First-principles data

Formula	Symmetry	Case	Theory	Remark	Result
Al2YLaO6	#121	-	AM05	-	electron effective mass 0.64 mₑ
GaAlIn2S6	#146	-	DFT (PBE)	-	harmonic average of the effective mass of holes over crystal directions 0.661 mₑ
K2Se3	Pnma	-	PET-OMAD-S (machine-learned potential)	-	formation energy -0.81 eV atom⁻¹
TaCa2ScO6	#25	-	LAK	doubtful: it includes the strain energy of another functional's geometry	formation energy -3.41 eV atom⁻¹
Ruddlesden–Popper Ti3La2Li2O10	-	(110) plane strained biaxially by +1.5%	DFT (PBEsol)	-	electron effective mass 0.59 mₑ
NaLiY2Se4	Cm	-	SevenNet-l3i5 (machine-learned potential)	-	lowest ω_opt(Γ) (< 0 if imaginary) 63.89 cm⁻¹
Al4CuIrRu2	#47	(100) plane strained biaxially by +1.5%	DFT (PBE)	-	maximum first-shell bond length around copper 3.011 Å; lattice strain perpendicular to the (100) planes -1.156 %
TlAsGe2N4	#82	pressurized to 8 GPa	DFT-LDA	-	V/N 12.4 Å^3/atom
Zn3Hg3S3TeSe2	P31m	-	AM05	-	V/N 24.7 Å^3/atom
WTiO5	#107	-	PET-OMAD-S (machine-learned potential)	without LO-TO splitting	maximum zone-center phonon frequency (no LO-TO splitting) 1010 cm⁻¹
BiTl2K	#225	-	PW91	-	near-Fermi-level density of states (DOS, window half-width ≈ 0.2 eV) 0.133 states/eV per atom
ordered WS1.25Se0.75	#8	ordered, space group Cm, 40% unlike pairs	PBE+D3(BJ)	-	D_calc 8.565 g/cm³; average distance from each atom to its closest neighbor 2.439 Å; lattice parameter a 25.38 Å; length of lattice vector b 3.200 Å; c 5.540 Å; conventional-cell β 102.6 degrees
ScAsSe2Te	-	two-dimensional crystal	HSE06 hybrid DFT	-	calculated E_g 1.62 eV
GeSi2O6	#5	(001) plane strained biaxially by -3%	DFT (PBEsol)	-	strain energy 6.198 meV per atom; mean in-plane stress σ_∥ (positive = tensile) -2.533 GPa
TaVRu2	P4/mmm	-2.25% biaxial strain in the (001) plane, other dimensions held	WC	-	near-Fermi-level density of states (DOS, window half-width ≈ 0.2 eV) 0.870 states/eV per atom; average Fermi velocity 3.896 10⁵ m/s
ordered AlP0.5As0.5	#160	pressurized to 2 GPa	DFT (PBEsol)	-	calculated E_g 1.20 eV